With HISS+SOC, we obtain for Zr3TiS8 in R-3m a calculated Eg (direct) of 1.646 eV.
Calculations on Zn2Ga2O5 in R3m with PBEsol yield an electron effective mass of 0.19 m_e.
Calculations on La2CSe in P6_3/mmc with r²SCAN (remark: doubtful: the gap is so narrow that the bands may be inverted) yield a directionally averaged hole effective mass (harmonic mean) of 0.549 m_e.
With LDA, we obtain for Hf2V3Pt in R-3m (-1.5% uniaxial strain along [0001]) a density of states N(E) averaged over approximately EF ± 0.2 eV of 0.869 states/eV per atom.
With SevenNet-l3i5 (machine-learned potential), we obtain for CaNiN in P42/mmc a ΔHf of -0.71 eV per atom.
Calculations on Cd3STe2 in Imm2 with evGW0@r2SCAN yield a calculated Eg (direct) of 1.592 eV.
With LDA, we obtain for Hg2STe in R3m a cell volume per atom of 29.0 Å³/atom.
Calculations on Pb5SSe2Te2 in I4mm with vdW-DF-C09 yield a cell volume per atom of 30.7 Å³/atom.